Computed values

We ran ωB97M-V/SMD//B3LYP-D4 on the aqueous cleavage of the Si-N bond of Si(OH)3-NH2 (a cluster model of silicon nitride) by F⁻ (6 further explicit waters, etchant at 1 mol/L, associative path) (remark: this method missed its lab check; ωB97M-V's Si-N barriers are far below those from measured etch rates) and found that its gas-phase electronic contribution to ΔG‡ at 25 °C is 0.1 kJ/mol, its continuum solvation contribution to ΔG‡ at 25 °C is -28.9 kJ/mol, its ZPE contribution to ΔG‡ at 25 °C is 14.8 kJ/mol, its thermal enthalpy term in the activation free energy at 25 °C is -0.8 kJ/mol and its entropic contribution (−TΔS‡) to the Gibbs free energy of activation at 25 °C is 51.8 kJ/mol. When the reaction BH2* → BH* + H* (decomposition of an adsorbed fragment; the group's H moves to a surface Si atom that is three or more bonds from its site, and its B atom bonds to a surface Si atom that is two bonds from its site) at the two atoms of one dimer (Si-BH2 and Si-H) on otherwise clean Si(001)-2×1, with one C atom just under the site (2.36 nm² cell) is calculated with r2SCAN+rVV10 (remark: this method missed its lab check on barriers; a further reaction gives a lower product; may be too high, as neighbouring dimers tilt alike at a saddle; the surface rearranged as it relaxed), the activation energy for the back reaction is 1.11 eV. We ran r2SCAN on an extra Pt atom in amorphous Ru72B28 (relaxed from the largest voids, mean over sites) (remark: this method missed its lab check; a learned potential made the glass; other atoms move most in some hops; single hops understate the barrier to diffusion) and found that its smallest single-jump activation barrier is 1.82 eV. When Cl substituting for Re in an off-center position in Al₆Re (Cmcm) is calculated with LAK + defect scattering theory (remark: not checked against measurements; only the initial slope, as a whole at.% may add far less; may depend on the cell's size), the Tr(Δρ_0)/(3c) (c → 0) is 162 μΩ cm per at.%. We ran PBEsol (partly with r2SCAN force constants) + T-matrix and Boltzmann transport on selenium on a lattice site in Si (elemental silicon) (defect charge q = 0, n_def = 1 × 10^20 cm^-3, T = 300 K, RTA solution) (remark: the same calculation in r2SCAN missed its lab check; rough, as its electronic state depends on the k-points; the force constants are rough; sensitive to a small gap between the defect's levels) and found that its upper cutoff frequency for 50% of the cumulative phonon thermal conductivity is 1.3 THz and its cutoff phonon mean free path for 50% accumulation of κ_lat is 1500 nm. When a complex of a tin atom occupying a gallium lattice site and a calcium atom occupying a gallium lattice site in beta-gallium sesquioxide (charge +1, spin 1/2, on the Ga site with 6 O at a mean 2.00 Å and the Ga site with 6 O at a mean 2.00 Å, about C1 symmetry, nucleus: Ga with 4 O at 1.81 to 1.90 Å, 1.9 Å from the atom with the most spin) is calculated with PBEsol on HSE06 geometries (remark: the isotropic part lacks core polarization), the A_iso(⁶⁹Ga) is -54.0 MHz and the Ga-69 dipolar hyperfine constant A_dip (A∥ = A_iso + 2A_dip) is 1.58 MHz. When a complex of a hafnium atom occupying a silicon lattice site and a germanium atom occupying a silicon lattice site in β-trisilicon tetranitride (net magnetization 1 μB (q = -1), 0 μB (q = -2), metastable geometry for q = -2) is calculated with HISS + one-dimensional multiphonon theory with HSE06 coupling (remark: one charge is never the lowest (negative U); such values missed their lab check badly, and real capture can be far faster), the direct multiphonon electron capture cross-section at 300 K, charge state -1 is 1.9e-17 cm². We ran r2SCAN+rVV10 on r2SCAN geometries on one impact of a neutral 25 eV Ar atom on hydroxylated monoclinic HfO₂(1̄11) with 2.3 singly coordinated and 2.3 bridging OH groups per nm² (incident along the surface normal, on a trajectory passing 0.89 Å from the O atom 1.8 Å below the top and 1.97 Å from the O atom 1.3 Å below the top, substrate at 0 K, at the moment of maximum force on the projectile) (remark: not checked against measurements; one trajectory, not a mean) and found that its potential energy V (zero for the slab at rest with the projectile far away) is 12.97 eV.